B3LYP-D4/C-PCM gives the transition state in the aqueous cleavage of the B-F bond of [BF3-F]⁻ by water (helped by HF) (3 further explicit waters, etchant at 1 mol/L, direct path with no adduct; at this point: B-O forms, B-F breaks and 3 H transfers) a d(B–F) for the bond to the leaving group of 2.306 Å, an unsigned wavenumber of the imaginary mode of 238 cm⁻¹, a B···O distance for the bond being formed of 2.406 Å and a ∠(incoming group···central atom–leaving group) of 178 deg.
ωB97X-D3(BJ) gives the reactant complex of the gas-phase ligand exchange WH2(O)F2 + BH3 → WH3(O)F + BH2F (singlet) a B–F distance (bond formed in the reaction) of 3.03 Å and a Mayer bond order of the B–F bond formed in the reaction of 0.00.